Computed values

formula  symmetry  functional  volume [Å³ per atom]
Sn<sub>2</sub>GePb  No. 122  r²SCAN  33.3